{"formula": "CuCdO2 (copper cadmium oxide)", "sg": "Pmma", "xc": "DFT-r2SCAN", "theoretical min. direct gap [eV]": 1.02}
{"formula": "Ba3VO3(BO3)", "sg": "P-1", "xc": "r²SCAN+U", "theoretical min. direct gap [eV]": 1.35}
{"formula": "Lu(OH)2Br", "sg": "P2_1/m", "xc": "DFT-HSE06", "theoretical min. direct gap [eV]": 5.37}
{"formula": "NaHF2", "sg": "R-3m", "xc": "DFT-r2SCAN", "theoretical min. direct gap [eV]": 7.90}
{"formula": "K2CuNbS4", "sg": "Fddd", "xc": "DFT-HSE06", "theoretical min. direct gap [eV]": 3.21}
{"formula": "MgHg3Se4", "sg": "I-42m", "xc": "DFT-HSE06", "theoretical min. direct gap [eV]": 0.78}
{"formula": "Ba2LaTaO6 (barium lanthanum tantalum oxide)", "sg": "I4/m", "xc": "DFT-HSE06", "theoretical min. direct gap [eV]": 5.22}
{"formula": "Na2ThS3 (sodium thorium sulfide)", "sg": "C2/m", "xc": "HSEsol", "theoretical min. direct gap [eV]": 3.78, "density ρ [g/cc]": 4.34, "energy above the convex hull of competing phases [meV atom⁻¹]": -102}
{"formula": "Li2HgO2 (lithium mercury oxide)", "sg": "I4/mmm", "xc": "DFT-PBE", "theoretical min. direct gap [eV]": 3.30}
{"formula": "Rb2Al2H3", "sg": "C2/m", "xc": "DFT-r2SCAN", "theoretical min. direct gap [eV]": 0.75}
{"formula": "Cs3AuBr2 (cesium gold bromide)", "sg": "Immm", "xc": "DFT-HSE06", "theoretical min. direct gap [eV]": 3.86}
{"formula": "Li2SnSe3 (lithium tin selenide)", "sg": "Cc", "xc": "DFT-HSE06", "theoretical min. direct gap [eV]": 2.36}